With LC-ωPBE-D3(BJ)/SMD//B3LYP-D4, we obtain for the aqueous cleavage of the Si-N bond of Si(OH)2-NH in the ring Si(OH)2NH(SiH2NH)2 (a cluster model of silicon nitride) by water (direct pathway with no adduct intermediate, in pure water, 3 extra water molecules treated explicitly) (remark: this method missed its lab check; the change with temperature is unreliable; ωB97M-V's Si-N barriers are far below those from measured etch rates) a log10 of the per-bond transition state theory rate in s⁻¹ at 80 °C in pure H2O of -2.5 and a log10 of the per-bond transition state theory rate in s⁻¹ at 160 °C in pure H2O of -1.2. Calculations on the reaction Mo(CH2CHCHCH2)3(g) + 3 CH3CH2OH(g) → Mo(s) + 3 CH3CHO(g) + 6 C2H4(g) with r²SCAN+rVV10//rev-vdW-DF2 (remark: this method missed its lab check, putting depositions too far uphill) yield a ΔE_rxn (electronic) of 3.31 eV, a reaction free energy at 200 °C with each gas at 1 bar of -1.43 eV, a reaction free energy at 300 °C with each gas at 1 bar of -2.31 eV and a reaction free energy at 400 °C with each gas at 1 bar of -3.17 eV. With r²SCAN+rVV10, we obtain for a surface O atom (bonded to Si; accepting an H bond from N, accepting an H bond from O; 0.4 Å below the adsorbate-free surface's top heavy atom) beside reacted Zr(NEtMe)4 (turned into C12H34N4Zr (with H2 from the slab, on O)) on a-SiO2 (4.1 OH/nm²) (adsorption density 0.69 nm⁻²) (remark: one small patch, and a learned potential made the glass; the surface is metastable, as it has a lower form; other products may be lower) a bonded O–Si distance of 1.57 Å, a H···A distance as acceptor A in O–H···A of 1.55 Å and a H···A distance as acceptor A in N–H···A of 1.70 Å. Calculations on the bond-breaking step that turns adsorbed Al(CH3)Cl into adsorbed Al(CH3) plus chlorine adatom on Al/Rh-terminated RhAl(110) with harmonic transition-state theory on RPBE//rev-vdW-DF2 yield a log10 k_fwd (s⁻¹) at 200 °C of 11.1, a log10 k_fwd (s⁻¹) at 300 °C of 11.3, a log10 k_fwd (s⁻¹) at 400 °C of 11.5 and a common logarithm of the rate constant of the back reaction in s⁻¹ per site, at 300 °C and unit coverages of 11.5.